Computed values

LiBS₂ (I4̄2d) was studied in r2SCAN, where its average volume per atom equals 14.8 Å^3/atom.